First-principles data

r2SCAN+rVV10 gives Fm-3m RbF(100) on an I4/mmm Rb2HgO2(001) substrate, coincidence cell 2 a W_sep of 0.211 J m⁻², a shortest interatomic distance across the interface of 3.04 angstrom and an interfacial dipole energy of 0.378 eV.
HSE06 hybrid DFT gives cubic MgAl2Te4 (magnesium aluminum telluride) (Fd-3m) a calculated energy band gap of 1.28 eV.
r2SCAN+rVV10 with HSE06 band edges gives Pnma Nb2C(100) on R-3 BaSnF6(11-20), fit 2 (remark: this method failed a lab check: a barrier's change between two metals on one substrate) an n-SBH of 0.796 eV and a p-SBH of 6.95 eV.
r2SCAN+rVV10 gives P63/mmc GaS(0001) on Fm-3m ZrO2(111) a W_sep of 0.465 J m⁻², a shortest interatomic distance across the interface of 3.26 angstrom and an interfacial dipole energy of -0.673 eV.